Simulation summary

Si₂N₂O with an amorphous structure, one H2 molecule, at the minimum-energy site of one simulation cell, centre 3.18 Å from the closest atom of the guest-free glass, closest contact H···O = 2.82 Å by r2SCAN+rVV10 (remark: not checked against measurements; a learned potential made the glass) => ΔE_sol (free gas → dissolved state, negative if exothermic) -0.19 eV, zero-point energy correction to the solution energy 0.06 eV
amorphous In-Ga-Zn oxide (In:Ga:Zn = 2:1:1), Ga atom (bonded to 4 O; 3.86 Å from the defect) at an O vacancy holding one H (charge -1; as H on metal; the missing O was bonded to 3 In and 1 Zn; nearest metals Zn at 1.9 Å, In at 2.2 Å, In at 2.2 Å, In at 2.8 Å and Zn at 3.5 Å) by LAK on r2SCAN geometries (remark: such values missed their lab check; a learned potential made the glass; it may ionize in a larger cell; metals trap two of the electrons, and in HSE06 such forms are almost never as stable as charge +1) => NQCC C_Q for Ga-71 12.5 MHz
SiF₃I adsorbed on the Si-terminated NbSi₂(10-12) surface by detailed balance with unit sticking on optB88-vdW//rev-vdW-DF2 (remark: the same calculation in rev-vdW-DF2 missed its lab check on binding energies) => common logarithm of the desorption rate coefficient k_des in s⁻¹ at 200 °C 12.5, common logarithm of the desorption rate coefficient k_des in s⁻¹ at 300 °C 13.0, common logarithm of the desorption rate coefficient k_des in s⁻¹ at 400 °C 13.3
w-aluminum nitride, Ca_Al, ground-state structure at each charge state q by DD-r2SCAN (remark: not checked against measurements) => relaxation volume (charge state -1, electron reservoir at the VBM) 12.7 Å^3, ΔV_rel (q = -1, EF = EC) 5.7 Å^3, strain derivative of the defect formation energy, dE_f/dε, for biaxial tension in the (001) plane, q = -1, EF at the VBM -413 meV/%, formation energy change per unit tensile strain under [100] uniaxial stress, q = -1, EF at the valence band maximum -147 meV/%
breakdown of CH₂NH₂ already adsorbed on molybdenum (111) into CH₂* and NH₂* by optB88-vdW//rev-vdW-DF2 (remark: not checked against measurements) => surface reaction energy ΔE, each adsorbate in its own cell -0.79 eV
VC (vanadium carbide) (Fm-3m), bound H–vacancy pair, with the vacancy on the C site,, H coordinated by 6 V, vacancy formation energy included, H referenced to H₂ gas and removed C to elemental C by r²SCAN (remark: not checked against measurements; run without spin, though r2SCAN would give the crystal moments) => solution energy without ZPE correction -0.66 eV, heat of solution with zero-point correction -0.66 eV
the reaction Ru(cyclo[CCHCHCHCH])(Cp)* → Ru(Cp)* + cyclo[CCHCHCHCH]* on Ru(0001) by harmonic transition-state theory on RPBE//rev-vdW-DF2 => log10 of the rate constant of the forward reaction in s⁻¹ at 200 °C 5.4, log10 of the rate constant of the forward reaction in s⁻¹ at 300 °C 6.7, log10 of the rate constant of the forward reaction in s⁻¹ at 400 °C 7.7, log10 of the reverse reaction rate per site in s⁻¹ at unit coverages and 300 °C 8.2
gaseous C8H7 (SMILES [CH]=Cc1ccccc1) by ωB97M-V//ωB97X-D3(BJ) (remark: not checked against measurements) => adiabatic ionisation potential (AIP) for forming the rearranged cation 6.26 eV